With RPBE ΔSCF on r2SCAN+rVV10 geometries, we obtain for a B atom (bonded to 3 C, and to Si and Ni of the surface) of intact adsorbed BMe3 on clean NiSi(010) (Pnma setting, b the shortest axis) (coverage = 0.89/nm2) (remark: not checked against measurements; the thin slab distorts; the surface is metastable, as it has a lower form) a core-level B 1s binding-energy shift (relative to B bonded to 3 C in gaseous BMe3, after adding the adsorbate-free surface's work function) of -2.10 eV.
With PBEsol on HSE06 geometries, we obtain for a mercury-for-hafnium substitution (Hg_Hf) in monoclinic HfO₂ (space group P2₁/c) (charge -1, spin 1/2, about C1 symmetry, nucleus: O with 3 Hf at 2.05 to 2.14 Å, 2.67 Å from the atom with the most spin) an isotropic hyperfine interaction with the oxygen-17 nucleus of -2.57 MHz, an axial component of the ¹⁷O hyperfine tensor, (A∥ − A_iso)/2 of -5.35 MHz, an electric quadrupole interaction constant eQV_zz/h of O-17 of -0.42 MHz and an integrated spin magnetization in the atom's Voronoi volume of 0.034 electrons.
With RPBE//r2SCAN+rVV10, we obtain for the reaction NH3 → NH2* + H* (dissociative adsorption) on clean (110) surface of Ta (surface cell area 1.23 nm²) (remark: not checked against measurements) a ΔE_ads before reaction (negative if bound) of -0.72 eV and a reaction energy with the separated reactants as the zero of energy, to the product of -1.72 eV.
With LAK on r2SCAN geometries, we obtain for a Ga atom (bonded to 4 O; 3.98 Å from the defect) at interstitial H (charge -1; as H on metal; nearest metals Ga at 1.6 Å, Zn at 1.8 Å, Ga at 2.9 Å, Ga at 3.2 Å and In at 3.4 Å) in In-Ga-Zn oxide (amorphous, 3:2:1 metal atomic ratio) (remark: such values missed their lab check; a learned potential made the glass; usually not the lowest form at this charge) a ⁷¹Ga C_Q of 6.2 MHz.
With r2SCAN+rVV10, we obtain for the etch step *CoF + *F → CoF2(g) (the Co is an adatom, and takes F from the terrace) on Co(0001) with 1.2 F/nm² on the terrace (surface unit cell of 0.84 nm²) (remark: not checked against measurements; the open-shell product is less sure; the product is barely a minimum) a desorption energy (E_des) of the gas-phase product of 2.52 eV.
Calculations on the HF₂⁻-mediated aqueous cleavage, with NH₄⁺, of the Si-Si bond of SiH-Si at a cage corner, in a ten-atom silicon cluster model capped with H mimicking a (111) face (microsolvated by 3 additional waters, 1 M etchant with its components preassociated, direct no-adduct channel other than the lowest identified) with LC-ωPBE-D3(BJ)/SMD//B3LYP-D4 (remark: this method missed its lab check) yield an effective activation Gibbs energy at 25 °C (maximum rise above the lowest preceding minimum, reactants included) of 142.9 kJ mol⁻¹.
Calculations on gaseous HfCp2(NH2)2 (name: diamidobis(cyclopentadienyl)hafnium) with G0W0@ωB97X-D3(BJ)//ωB97X-D3(BJ) (remark: not checked against measurements) yield an electron binding energy of occupied level 13, numbered downward from the highest with degenerate levels taken together of 18.0 eV, an electron binding energy of occupied level 14, numbered downward from the highest with degenerate levels taken together of 22.5 eV, an electron binding energy of occupied level 15, numbered downward from the highest with degenerate levels taken together of 24.5 eV, an electron binding energy of occupied level 16, numbered downward from the highest with degenerate levels taken together of 26.9 eV and an electron binding energy of occupied level 17, numbered downward from the highest with degenerate levels taken together of 39.2 eV.
With r2SCAN-D4/SMD//B3LYP-D4, we obtain for Si-C bond oxidation in Si(OSiH₃)(OH)₂-CH₃ (cluster model of a low-k organosilicate) by peracetic acid, aqueous phase (3 extra explicit H2O, [etchant] = 1 M, multistep oxidation pathway) (remark: this method missed its lab check; B3LYP-D4 and ωB97M-V disagree, so the saddle may be misplaced) an effective activation Gibbs energy at 25 °C (maximum rise above the lowest preceding minimum, reactants included) of 95.7 kJ mol⁻¹ and a log10 of the reaction rate per bond in 1/s from the Eyring equation at 25 °C with 1 M etchant of -4.0.
With r2SCAN+rVV10, we obtain for a niobium-for-indium substitution (Nb_In) in zinc-blende InSb (remark: the spin is unsure) an unpaired-electron count n_unp at a net charge of 0 of 2 and a local magnetic moment on the Nb atom in charge state 0, within its PAW sphere of 1.38 μB.
Calculations on a vacant O site with NH introduced, near the interface of amorphous HfO₂ on amorphous In₂O₃ (2.4 Å into the a-In₂O₃ from interface 1) with DFT-r2SCAN (remark: one site in one model; a lower structure may be missing; the passivant doesn't stay bonded at the defect; the defect moves or rebonds away from this site; includes a wider rearrangement of the stack; not checked against measurements) yield a binding energy of NH relative to the isolated radical (Fermi energy at the a-In₂O₃ valence-band maximum, positive if favourable) of 4.05 eV.
With r2SCAN ΔSCF, we obtain for the gallium–hydrogen complex (Ga_Mg–Hᵢ) in periclase (MgO) (charge 0, atom: O with 5 Mg at 1.92 to 2.18 Å, 2.0 Å from the defect) (remark: such values missed their lab check) a change in oxygen 1s binding energy from its perfect-crystal value of -1.05 eV, an initial-state contribution to the O 1s core-level shift relative to the perfect crystal of -0.90 eV and a screening contribution to the O 1s binding-energy shift with respect to the pristine crystal of -0.15 eV.
Calculations on CH₃OH(ads) on Ru(0001) (1.9 CH3C5H4/nm² preadsorbed) (1.59 nm² surface supercell) with rev-vdW-DF2 yield a net atoms-in-molecules (AIM) charge of the adsorbate of -0.04 e, a ΔΦ_ads of -0.23 eV and a largest harmonic frequency of the adsorbed species of 3343 cm^-1.